Calculated properties

At the HSE06 level, a Hᵢ-Be_{Al} pair in cubic aluminum arsenide (in its lowest form at each charge) (remark: not checked against measurements) shows a ΔE^f (q = 0, hydrostatic, ΔV/V0 = -1.5%) of -7 meV, a ΔE^f (q = 0, hydrostatic, ΔV/V0 = +1.5%) of 4 meV, an E_f(ε) − E_f(0) for charge state q = 0, biaxial strain ε = -2% in the (001) plane, most favorable orientation of -22 meV, an E_f(ε) − E_f(0) for charge state q = 0, biaxial strain ε = +2% in the (001) plane, most favorable orientation of -2 meV, a formation energy at -1% strain under [110] uniaxial stress relative to the unstrained crystal, charge state 0, energetically most favourable orientation of -16 meV and a formation energy at +1% strain under [110] uniaxial stress relative to the unstrained crystal, charge state 0, energetically most favourable orientation of -14 meV. At the r²SCAN level, a Ga atom (bonded to 4 O; to 5 O without the defect; 2.50 Å from the defect) at an O vacancy holding two H (charge +2; as one H on metal and a hydroxyl; the missing O was bonded to 2 In, 1 Ga and 1 Zn; nearest metals Zn at 2.0 Å, In at 2.2 Å, In at 2.3 Å, Ga at 2.5 Å and In at 3.4 Å) in amorphous In-Ga-Zn-O (In:Ga:Zn = 1:2:1) (remark: not checked against measurements; a learned potential made the glass; without the cell's charged background, about 0.2 eV higher per unit of positive charge; with the core hole its sign may differ) shows an initial-state Ga 1s core-level binding energy shift relative to the Ga average in the defect-free film of 0.00 eV and an initial-state Ga 1s core-level binding energy shift relative to the same atom in the defect-free structure of 0.18 eV. At the r²SCAN level, Pt diffusion in bulk fcc Rh (remark: this method missed its lab check) shows an energy penalty for substitutional occupancy by Pt relative to its most stable state there of 0.00 eV and an excess energy of the Pt_Rh–V_Rh defect complex over the most favorable Pt state there of 1.69 eV. According to RPBE, Hf diffusion along the Cu(111)/Ti-terminated TiN(111) coincidence interface (matched at 4:3 surface cells, rotated by 30°, TiN strained by -2.4% and -2.4%) (remark: the same calculation in r2SCAN missed its lab check; an idealized interface; may depend on the cell's width) has an Em of the Hf interstitial/interstitialcy along [1̄01] of 1.61 eV and an Em of the Hf interstitial/interstitialcy along [12̄1] of 1.61 eV. At the TASK level, O interstitial near the m-HfO₂(001)/a-SiO₂ interface (0.1 Å into the monoclinic HfO2 from interface 1, bonded to 1 O at charge +2, bonded to 2 Si at charge -2) (remark: one site in one model; includes a wider rearrangement of the stack; the defect moves or rebonds away from this site; not converged with the cell's size; its depth differs with its charge; the same calculation in HSE06 missed its lab check) shows an effective Hubbard correlation energy U of the defect at charge +1 of -1.72 eV, an effective Hubbard correlation energy U of the defect at charge 0 of -0.72 eV and an effective Hubbard correlation energy U of the defect at charge -1 of 1.53 eV. According to HSE06, the Mo_{Si} defect in 3C-silicon carbide (F4̄3m) (3C polytype, charge 0, spin 1, about Td symmetry, nucleus: Si with 4 C at 1.88 to 1.89 Å, 5.34 Å from the atom with the most spin, mean of 12 alike) (remark: the isotropic part lacks core polarization) has a ²⁹Si principal hyperfine coupling constant (smallest in magnitude) of -0.70 MHz, a ²⁹Si principal hyperfine coupling constant (intermediate in magnitude) of -0.71 MHz and a ²⁹Si HF tensor principal value Aii (largest in magnitude) of -0.99 MHz. At the r²SCAN with semicore states level, a Zn atom (bonded to 4 O at 1.96 to 2.16 Å) in amorphous In-Ga-Zn oxide (In:Ga:Zn = 3:1:1) (defect-free, quenched sample 7) (remark: such values missed their lab check; a learned potential made the glass) shows a QCC C_Q for Zn-67 of 15.5 MHz. According to ωB97X-D3(BJ), gaseous singlet RuH3Cl (remark: a species has a lower, rearranged form; a species is a high-lying singlet, not what would really form) has a dipole moment μ of 3.39 D. At the LAK on r²SCAN geometries level, an O atom (bonded to 1 In, 1 Ga and 2 Zn; 3.63 Å from the defect) at an O vacancy holding one H (charge +1; as H on metal; the missing O was bonded to 2 Ga and 2 Zn; nearest metals Zn at 1.7 Å, Ga at 1.9 Å, Ga at 2.3 Å, Zn at 2.4 Å and Ga at 3.4 Å) in amorphous In-Ga-Zn-O (In:Ga:Zn = 1:3:2) (remark: such values missed their lab check; a learned potential made the glass) shows a ¹⁷O C_Q of 3.41 MHz. At the LAK on r²SCAN geometries level, a Ga atom (bonded to 5 O at 1.81 to 2.11 Å) in amorphous In-Ga oxide (In:Ga = 1:1) (defect-free, quenched sample 7) (remark: such values missed their lab check; a learned potential made the glass) shows a ⁷¹Ga C_Q of -31.9 MHz. At the r²SCAN level, cubic niobium mononitride (NbN) (Fm3̄m) (in uniaxial strain normal to (111), lateral lattice held) (remark: in r2SCAN the structure is unstable, or nearly so, even before it's strained) shows a volumetric strain at a tensile strain of 18% of 18.0 %, a volumetric strain at a tensile strain of 21% of 21.0 %, a volumetric strain at a tensile strain of 24% of 24.0 %, a volumetric strain at a tensile strain of 27% of 27.0 %, a volumetric strain at a tensile strain of 30% of 30.0 % and a volumetric strain at a tensile strain of 33% of 33.0 %. According to r²SCAN-D4/SMD//B3LYP-D4 with 12 explicit outer waters, the reaction [Sc(H₂PO₄)(H₂O)₅]²⁺ + H₂PO₄⁻ ⇌ [Sc(H₂PO₄)₂(H₂O)₄]⁺ + H₂O in aqueous solution (ligand, in any protonation state: phosphate) (remark: the same calculation in ωB97M-V/SMD missed its lab check; the method's mean absolute error on like measurements is 2.9 log units) has a base-10 logarithm of the binding constant K at 25 °C of 2.4.